Simulation summary

reaction MoH2Cp2* → MoH2(Cp)* + (Cp)* on Si-terminated tetragonal MoSi2(112) precovered with 6.1 Cl per nm², A = 1.65 nm² / harmonic transition-state theory on optB88-vdW//rev-vdW-DF2 (remark: the same calculation in rev-vdW-DF2 missed its lab check on clean surfaces' barriers; the surface itself rearranges; the layer rearranges into a higher form than its reference, and a lower one may exist; the search may have missed a lower arrangement of the layer; may include a further rebuilding of the surface; DFT didn't follow the whole path; may be too fast, as any rise to the separated fragments isn't counted) / log10 of the reactive sticking coefficient at 300 °C, neglecting site blocking by the layer: -18.3
the reaction Co(acac)2* → Co(acac)* + acac* on Si-terminated CoSi2(111) precovered with 2.7 acac per nm², 1.49 nm² cell, acac: acetylacetonate / harmonic transition-state theory on rev-vdW-DF2 (remark: this method missed its lab check on clean surfaces' barriers; the barrier may be far too high, as the path may not begin at the reactant's lowest pose; the layer rearranges into a higher form than its reference, and a lower one may exist; the search may have missed a lower arrangement of the layer; may be too fast, as any rise to the separated fragments isn't counted) / log10 of the reactive sticking coefficient at 300 °C, neglecting site blocking by the layer: -14.8
SiH3N(CH3)2* → SiH2N(CH3)2* + H* on Br-precovered, Si-terminated tetragonal WSi2(112) (6.4 Br/nm²), A = 1.24 nm² / harmonic transition-state theory on r2SCAN+rVV10//rev-vdW-DF2 (remark: the same calculation in rev-vdW-DF2 missed its lab check on clean surfaces' barriers; the layer has a lower arrangement that the search missed; the surface itself rearranges; the layer rearranges into a higher form than its reference, and a lower one may exist; DFT didn't follow the whole path; may be too fast, as any rise to the separated fragments isn't counted) / log10 of the reactive sticking coefficient at 300 °C, neglecting site blocking by the layer: -11.0
reaction Ir(C2H4)2(Cp)* → Ir(C2H4)(Cp)* + C2H4* on Ir(211) / harmonic transition-state theory on rev-vdW-DF2 (remark: this method missed its lab check on barriers; it probably has a faster way to split; only an estimate, as no saddle converged; further bonds break past the saddle) / log10 of the reactive sticking coefficient at 300 °C: 0.0